First-principles data

1. ZrMo3S6Te2 (P3m1): r2SCAN+D3(BJ) incompressibility 51 GPa
2. Co5Al4Ge (P4/mmm), uniaxial ε_[001] = +1%, ε_⊥ = 0: PBEsol+DMFT largest long-lived d-shell local moment in the paramagnetic state 0.298 μB, max. instantaneous d moment 1.350 μB, QP mass enhancement 1.513
3. Hf2SSe2Te (P3m1), uniaxially strained by -0.75% along [11-20]: r2SCAN+D3(BJ) N(E) within ~0.2 eV of E_F 0.181 states/eV per atom, energy relative to the unstrained structure 0.546 meV/atom, uniaxial stress (tension positive) -0.795 GPa
4. SrMoS4 (I4_1/a): r2SCAN CBM effective mass 0.91 m_0
5. CdSnN2 (R-3m): r2SCAN E_f 0.2 eV per atom
6. GaAl5P6 (Pmm2): r2SCAN Hill shear modulus 53.23 GPa, Hill Young's modulus E_H 133.6 GPa, Poisson's ratio (Voigt–Reuss–Hill average) 0.255, H_V (empirical estimate) 8.037 GPa, speed of sound (longitudinal, polycrystalline) 7.824 km s⁻¹
7. HfSnPtSe6 (R3), -1.2% isotropic strain within the (0001) plane: HSE06+D3(BJ) (remark: without LO-TO splitting) top zone-centre optical mode 247 cm⁻¹
8. CdGa2HfO6 (P-3m1): r2SCAN+D3(BJ) CBM effective mass 0.32 m_0
9. KNaHfF6 (P312): HSE06 computed direct gap E_g,dir 9.348 eV, Hill shear modulus 10.59 GPa, Hill Young's modulus E_H 27.25 GPa, c11 44.75 GPa, c12 21.85 GPa, c13 13.10 GPa
10. TiMoGeC3 (P3m1), lattice parameters set to TiMoSiC3 values: HSE06 N(E) within ~0.4 eV of E_F 0.105 states/eV per atom
11. Zn2Hg4Se5Te (P3m1), +3% isotropic strain within the (10-10) plane: SOGGA energy relative to the unstrained structure 11.08 meV/atom, average in-plane stress (tensile positive) 2.255 GPa
12. In3P2Sb (I-4m2), P = 2 GPa: B3LYP computed direct gap E_g,dir 1.014 eV
13. Fr2MnI2Cl4 (I4/mmm): optB88-vdW+U maximum site-projected spin moment 3.797 μB
14. CuAl3P2Se2 (P-4m2), lattice parameters set to CuGa3P2Se2 values: HSE06 computed direct gap E_g,dir 1.917 eV
15. lanthanum yttrium oxide (P-6m2): r2SCAN+D3(BJ) computed electronic band gap 2.2 eV
16. LuSbI6 (C2), -1% isotropic strain within the (001) plane: r2SCAN+D3(BJ) computed direct gap E_g,dir 2.790 eV
17. Ba3MgAg2 (P4/mmm): AM05 V/N 34 Å3/atom
18. TiPdGe (P-6m2): r2SCAN E_f -0.7 eV per atom
19. GaAl3N4 (C2/m), P = 12 GPa: r2SCAN d_max from Ga to its first coordination shell 2.050 angstrom, relative volume change -4.010 %
20. TaWCSe2 (P3m1): HSE06+D3(BJ) V/N 16 Å3/atom
21. CaTlSbBr3Cl3 (P1): HSE06 computed electronic band gap 3.6 eV
22. Ga3AlB3N7 (R3m): r2SCAN CBM effective mass 0.43 m_0
23. SrCaMn4Ge4 (Cmmm): HSE06 V/N 21 Å3/atom
24. Cs3Rb5Te4 (Pm): PET-OMAD-S (machine-learned potential) lowest zone-centre optic mode frequency (negative when imaginary) 17.29 cm⁻¹